Computed values

- Al₃Sc (scandium trialuminide) in Pm3̄m, no. 221, Mg replacing Sc at the coherent twin interface with (111) twin plane, mirror twin: r²SCAN (VASP) Bader charge of Mg at the site nearest the fault plane 1.5 e, d_min(Mg–Al) at the site closest to the fault plane 2.856 Å, off-site shift Δr(Mg) at the site closest to the fault 0.00 Å, Bader charge on Mg in the bulk-like region far from the fault 1.5 e, minimum Mg–Al distance far from the fault plane 2.880 Å, off-site shift Δr(Mg) at a site remote from the fault 0.01 Å
- one Mg atom on free-standing monolayer 1H-MoSe2 with one Se vacancy in the upper face, where it lands from above: r²SCAN+rVV10 net Bader charge of Mg 1.49 e, Hirshfeld moment on Mg 0.08 Bohr magnetons, M_tot 2 Bohr magnetons, nearest-neighbour Mg–Mo distance 2.80 Å